DFT results

Formula; Symmetry; System; Method; Remark; Result
am-In₂O₃; -; "O atom (neighbours In at 2.12 Å (which has 4 O), In at 2.15 Å (6 O), In at 2.32 Å (6 O), In at 2.35 Å (6 O); 3.56 Å from the defect) at interstitial H (charge -1; as H on metal; nearest metals In at 2.0 Å, In at 2.1 Å, In at 2.4 Å, In at 2.8 Å and In at 3.3 Å)"; DFT-r2SCAN; "such values missed their lab check; a learned potential made the glass; usually not the lowest form at this charge"; "NQCC C_Q for ¹⁷O 4.26 MHz; electric field gradient asymmetry parameter 0.66"
boundary diffusion of B along the Σ5 (001) TGB in face-centered cubic Ir; -; -; DFT-PBEsol; "the same calculation in r2SCAN missed its lab check; may depend on the cell's width"; "Q ∥ [310] (incl. any defect formation) 1.72 eV; change in diffusion activation energy from bulk to boundary (direction of lowest activation energy) -0.78 eV; Ea,gb(min) − Ea,bulk + ΔE_seg -2.27 eV"
amorphous indium zinc oxide with an atomic In:Zn ratio of 2:1; -; O atom (bonded to 3 In and 1 Zn at 2.09 to 2.33 Å), melt-quench model no. 8, without defects; DFT-r2SCAN; "such values missed their lab check; a learned potential made the glass"; "NQCC C_Q for ¹⁷O -3.14 MHz; electric field gradient asymmetry parameter 0.86"
β-gallium oxide; -; Sn(Ga)–V(Ga) pair, charge -1, spin 1/2, on the Ga site with 4 O at a mean 1.84 Å and the Ga site with 4 O at a mean 1.84 Å, about Cs symmetry, nucleus: Ga with 4 O at 1.83 to 1.86 Å, 4.28 Å from the atom with the most spin; DFT-HSE06; this charge is never the stable one; "e²qQ/h for ⁶⁹Ga 15.5 MHz; asymmetry parameter η 0.84; net unpaired spin inside the atomic Voronoi polyhedron 0.000 electrons"
anatase (titanium dioxide); -; Mn(Ti), net spin moment: 4 μB for charge -1, 5 μB for charge -2; HISS; "the carrier changes its orbital on the way; the host also self-traps holes; such barriers missed their lab check, and real ones can be far lower"; Marcus-theory energy barrier to hole capture, initial charge -2 0.75 eV
rhombohedral lanthanum aluminate; -; interstitial vanadium diffusion, path: the lowest for long-range travel along one line, charge +2; DFT-PBEsol; "rough, as the host's stress is far from linear; a rival form or path lies close; the supercell may bias an open shell's anisotropy; not checked against measurements"; "minimum eigenvalue of ΔPij = Pij(saddle) − ⟨Pij(ground state)⟩, averaged over orientations, P being the elastic dipole tensor (positive for expansion) -10.3 eV; intermediate principal value of the saddle-point elastic dipole tensor relative to the orientation-averaged ground state (positive = expansive) -6.3 eV; largest eigenvalue of ΔPij = Pij(saddle) − ⟨Pij(ground state)⟩ averaged over orientations (positive for lattice expansion) 22.7 eV"
rhombohedral Bi2Te3; R-3m; Si on Te's site, on the 6c site with 3 Bi + 2 Te neighbours at a mean 3.36 Å; r2SCAN+rVV10 with HSE06 band edges; "spin-orbit coupling matters here, and is left out; this method missed its lab check"; "(0/2-) thermodynamic transition level above the valence band edge 0.37 eV; (0/2-) thermodynamic transition level below the conduction band edge 0.47 eV"
Ta4N3; I4/mmm; Mg on Ta's site, vacancy-ordered rock-salt structure, the lowest of the inequivalent sites; RPBE on r2SCAN geometries; not checked against measurements; solution energy of Mg relative to bulk Mg and bulk Ta -0.17 eV
adsorbate-free W (110) facet; -; "N atom (bonded to 2 C and Sn; one of 2 alike) of intact adsorbed Sn(NMe2)4, coverage 0.88 × 10¹⁴ cm⁻²"; r2SCAN ΔSCF on r2SCAN+rVV10 geometries; "not checked against measurements; at best metastable, as a reacted form is lower"; "Fermi-referenced nitrogen 1s binding energy plus the adsorbate-free surface's work function, minus the 1s binding energy of nitrogen bonded to 2 C and Sn in gaseous Sn(NMe2)4 -0.91 eV; N 1s initial-state CLS (vs. N bonded to 2 C and Sn in gas-phase TDMASn, adsorbate-free surface work function added) 0.83 eV; final-state (screening) part of the N 1s shift (relative to N bonded to 2 C and Sn in gaseous Sn(NMe2)4, after adding the adsorbate-free surface's work function) -1.74 eV"
bare RuAl(110); -; ordered monolayer of the alcohol C10H5F17O (R-OH → RO* + ½ H2, R = 1H,1H,2H,2H-perfluorodecyl), 2.66 molecules per nm², 1 per cell; r2SCAN+rVV10 on rev-vdW-DF2 geometries; "not checked against measurements; r2SCAN+rVV10's magnetism here may be an artefact"; "energy of reaction per attached molecule starting from the unfunctionalised substrate and the gas (negative if downhill) -1.84 eV; work function of the surface without the monolayer 4.81 eV"
(10-10)-oriented Ti₂AlN surface; P6₃/mmc; MAX-phase structure, 15.5 Å slab, relaxed in the 1×1 cell, a corrugated cut whose sides interlock by 0.86 Å, with Al outermost on both sides, for the Ti atom 0.79 Å below the outermost atom; DFT-r2SCAN; -; "out-of-plane displacement Δz from the bulk site (positive outward) -0.15 Å; displacement parallel to the surface from the ideal bulk site 0.01 Å; Bader effective charge Q 1.18 e; shortest Ti-N interatomic distance 2.031 Å"
3C-SiC; F-43m; Pb on C's site, charge +3, 3 unpaired electrons, no free-carrier scattering, 1e20 defects/cm³; PBEsol (partly with r2SCAN force constants) + T-matrix and Boltzmann transport; "the same calculation in r2SCAN missed its lab check on dopants that give free carriers; the defect's scattering is probably a little low; leaves out scattering by the defect's spin or reorientation; from a small supercell, whose images affect the defect strongly"; "suppression of the phonon thermal conductivity at 300 K 71 %; thermal resistivity increment ΔW (300 K) 5.1 m K/kW"
low-density amorphous InGaZnO₄ (5.53 g/cm³); -; "11 non-hydroxyl O atoms (those within 4 Å of the defect) at interstitial H (charge +1; as a hydroxyl; nearest metals Ga at 2.3 Å, Zn at 2.4 Å, Zn at 2.5 Å, Zn at 2.5 Å and Ga at 2.9 Å)"; DFT-r2SCAN; "not checked against measurements; a learned potential made the glass; without the cell's charged background, about 0.2 eV higher per unit of positive charge"; average initial-state O 1s BE shift vs. the same atoms in the defect-free cell 0.05 eV
the aqueous cleavage of the Ge-O bond of Ge(OH)F2-OSiH3 (a cluster model of SiGe's oxide) by H3PO4; -; 3 further explicit waters, etchant at 1 mol/L, associative path; r2SCAN-D4/SMD//B3LYP-D4; this method missed its lab check; "Δ‡G at 25 °C (greatest increase from the reactants or any preceding local minimum, counting those off the path) 36.6 kJ mol⁻¹; log10 of the per-bond transition state theory rate in s⁻¹ at 25 °C in 1 M etchant 6.4"
V_O–H complex near the a-Al₂O₃/a-InGa₃Zn₂O₈ interface; -; 1.2 angstroms inside the Al₂O₃ (amorphous) from interface 1; HISS; "one site in one model; the defect moves or rebonds away from this site; not checked against measurements"; detachment energy of hydrogen as a free atom when the Fermi level lies at the conduction band edge of amorphous InGa₃Zn₂O₈ 2.96 eV
Ta; Im-3m; N migration by the interstitial mechanism; r2SCAN+rVV10 + harmonic transition-state theory on rescaled r2SCAN geometries and vibrations; the same calculation in r2SCAN missed its lab check on diffusivities; "log₁₀ D (D in m²/s) at 100 °C -27.3; log₁₀ D (D in m²/s) at 400 °C -18.1; log₁₀ D (D in m²/s) at 800 °C -13.8; activation energy for diffusion from the Arrhenius slope at 400 °C 1.53 eV; log₁₀[D₀/(m² s⁻¹)] at 400 °C -6.6"
GaP (gallium phosphide); -; Mg(Ga)–Mg(Ga) pair, charge -1, spin 1/2, about C2v symmetry, nucleus: Ga with 4 P at 2.33 to 2.37 Å, 4.47 Å from the atom with the most spin, mean of 4 alike; DFT-HSE06; "probably depends on the cell's size; the isotropic part lacks core polarization"; "smallest-magnitude principal value of the ⁶⁹Ga hyperfine tensor -18.5 MHz; middle principal value of A(⁶⁹Ga) by magnitude -19.5 MHz; principal value of A(⁶⁹Ga) with the greatest magnitude -20.7 MHz"
single O vacancy near where noncrystalline Al₂O₃ meets the (001) face of SnO; -; 4.9 Å from interface 2 in a-Al₂O₃, coordinated by 3 Al; HSE06+D3(BJ); "one site in one model; one charge is only metastable; this method missed its lab check; includes rebonding"; ΔQ between the relaxed geometries of charge states +1 and 0 8.2 amu^½ Å
transition state for silicon diffusion into ferromagnetic nickel(100); -; 1.8 Si atoms/nm² coverage, between the energetically preferred surface site and the preferred site 2.15 to 4.3 Å below the surface; rev-vdW-DF2; the saddle leads to a state with a displaced host atom; "lower of the two Si vibrational frequencies perpendicular to the path (host atoms fixed) 390 cm⁻¹; higher of the two Si vibrational frequencies perpendicular to the path (host atoms fixed) 413 cm⁻¹"
θ-alumina; -; Mg(Al)–Si(Al) pair, charge -1, spin 1/2, on the Al site with 4 O at a mean 1.77 Å and the Al site with 6 O at a mean 1.93 Å, about C1 symmetry, nucleus: O with 1 Si at 1.71 Å and 2 Al at 1.87 to 1.90 Å, 1.71 Å from the atom with the most spin; DD-PBE0 on HSE06 geometries; this charge is never the stable one; "Fermi contact hyperfine coupling a_iso of ¹⁷O -119 MHz; anisotropic ¹⁷O hyperfine coupling constant b (A∥ = a + 2b) -9.83 MHz; ¹⁷O NQCC 3.65 MHz; net unpaired spin inside the atomic Voronoi polyhedron 0.078 electrons"
clean (-111) surface of monoclinic ZrO₂; -; ordered monolayer of the phosphonic acid C11H26NO3P (R-PO(OH)2 → RPO3H* + H*, R = 11-aminoundecyl, H* on a surface anion), 1-molecule cell, 2.25 molecules/nm²; rev-vdW-DF2; "this kind of calculation missed its lab check; protons moved, so the layer isn't quite the equation's product"; monolayer height, measured from the uncoated surface's highest atom to the molecules' highest atom with H omitted 8.6 Å
Si0.5Ge0.5(100)-(2×1), with one Cl on each dimer atom; -; "etch step (*Si)GeCl3 + H(g) → *Si• + GeHCl3(g) (H• breaking the last Ge-Si back bond, from the Ge side; once the site has reacted with 2 Cl2), at a site where one Ge atom starts bonded to Cl at 2.17, Cl at 2.17, Cl at 2.17, Si at 2.52 Å, 1.22 nm² cell"; rev-vdW-DF2//r2SCAN+rVV10; "not checked against measurements; includes the strain of a crowded layer; one random arrangement of the alloy; other bonds change too"; reaction energy from the separated reactants to the separated products -3.02 eV
ferroelectric orthorhombic hafnium oxide; -; Zr(Hf), defect charge -1, electron spin 1/2, point symmetry ~C1; r2SCAN on HSE06 geometries; the electron may be partly the host's own; "spin population summed over all Hf atoms 0.26 electrons; spin population summed over all O atoms 0.31 electrons; spin population summed over all Zr atoms 0.43 electrons"
[TiO(H₂O)₅]²⁺(aq) + C₉H₇NO(aq) ⇌ [TiO(C₉H₇NO)(H₂O)₄]²⁺(aq) + H₂O; -; ligand, in any protonation state: 8-hydroxyquinolinate; r2SCAN-D4/SMD//B3LYP-D4 with 12 explicit outer waters; not checked against measurements, and ωB97M-V/SMD's mean absolute error on binding constants is 2.5 log units; log K value for the reaction at 25 °C 8.3
amorphous In-Ga-Zn-O (In:Ga:Zn = 3:2:1); -; "O atom (neighbours In at 2.06 Å (which has 4 O), In at 2.21 Å (5 O), In at 2.21 Å (6 O), In at 2.37 Å (6 O); 2.76 Å from the defect) at an O vacancy (charge +2; the missing O was bonded to 4 In; nearest metals In at 2.2 Å, In at 2.4 Å, In at 2.5 Å, In at 2.5 Å and In at 3.0 Å)"; r2SCAN with half a core hole; "such values missed their lab check; a learned potential made the glass"; "O K-edge absorption onset shift relative to the same atom without the defect -1.06 eV; defect-induced shift of the same atom's O K-edge absorption centroid 0.02 eV"
Mg adatom at a close-packed Nb(110) step; -; -; RPBE; the slab's magnetism may be an artefact; total-energy difference, adatom at the base of the step minus adatom on the terrace -0.514 eV
SiH₃CH₃ adsorbed on the Si-terminated NbSi₂(10-12) surface pre-covered by 6.5 Br nm⁻²; -; simulation cell of 1.53 nm² in the surface plane; rev-vdW-DF2; "this method missed its lab check on clean surfaces; the surface itself rearranges; an adsorbed state may be short-lived; it binds differently on the clean surface"; change in adsorption energy relative to the clean surface (positive = weaker binding) 0.57 eV
(0001)-oriented wurtzite-type Al₀.₇₅Y₀.₂₅N between Zr-terminated ZrB₂(0001) electrodes at zero bias; -; 8 cation planes thick, ordered alloy with zigzag chains of the rarer cation, AlB2-type ZrB2 strained to fit the film, abrupt single-domain model, at the interface that the polarization points toward; r2SCAN+rVV10; "not checked against measurements; the electrode is strained by up to 5.6%"; "N(film)–Zr(electrode) contacts per unit interface area 2.7 per nm²; closest N(film)···Zr(electrode) contact 2.50 Å; average N(film)–Zr(electrode) contact distance 2.50 Å; Al(film)–Zr(electrode) contacts per unit interface area 24.2 per nm²; closest Al(film)···Zr(electrode) contact 3.01 Å; average Al(film)–Zr(electrode) contact distance 3.11 Å"
MoP (molybdenum phosphide); P-6m2; dissolved Si, element-rich limits at μi = μi(pure element) or where a vacancy formation energy reaches zero, other compounds neglected; DFT-r2SCAN; this method missed its lab check; "activation energy for P-vacancy-mediated diffusion at equilibrium under Mo-rich conditions, referenced to the most stable site 3.77 eV; activation energy for P-vacancy-mediated diffusion at equilibrium under P-rich conditions, referenced to the most stable site 5.19 eV"
H₂O adsorbed on N(CH₃)₂-precovered Mo(110) with 4.5 N(CH₃)₂ per nm²; -; simulation cell of 1.12 nm² in the surface plane; optB88-vdW//rev-vdW-DF2; the same calculation in rev-vdW-DF2 missed its lab check on clean surfaces; adsorption energy E_ads (negative = bound) -0.30 eV
H-Si(111) surface with each top Si atom singly terminated; -; etch step (*Si)SiI3 + HF(g) → *SiH + SiI3F(g) (HF breaking the last Si-Si back bond), periodic slab with a lateral area of 1.15 nm²; r2SCAN+rVV10; -; "Si-F distance at the transition state (a bond that the reaction forms) 1.98 Å; Si-H distance at the transition state (a bond that the reaction forms) 1.77 Å; fluorine–hydrogen separation in the transition state for the bond that breaks 1.21 Å; scissile Si–Si bond length in the transition-state geometry 2.87 Å; lower limit on the imaginary-mode frequency νi at the saddle point 1050 cm⁻¹"
amorphous In-Ga-Zn-O (In:Ga:Zn = 1:4:1); -; "O atom (bonded to 3 Ga; 3.15 Å from the defect) at interstitial H (charge -1; as a hydroxyl; nearest metals Ga at 2.4 Å, Zn at 2.5 Å, Ga at 2.8 Å, In at 2.8 Å and Zn at 3.0 Å)"; DFT-r2SCAN; "such values missed their lab check; a learned potential made the glass; metals trap two of the electrons, and in HSE06 such forms are almost never as stable as charge +1"; "NQCC C_Q for ¹⁷O 5.00 MHz; electric field gradient asymmetry parameter 0.55"